First-principles data

Calculations on the indium-vacancy pair (In_{Hf}–v_{O}) in monoclinic hafnia [P2₁/c] (oxygen site having 3 hafnium neighbours, mean distance 2.08 Å, excess of spin-up over spin-down worth 1 μB at charge 0 and 0 μB at charge -1) with DFT-HSE06 (remark: one charge is never the lowest (negative U); the host also self-traps holes; such energies were too low in their lab check) yield a vertical emission energy for radiative capture of a hole by the defect in charge state -1 of 1.81 eV and a vertical photoionisation energy for hole release from charge state 0 of 4.80 eV.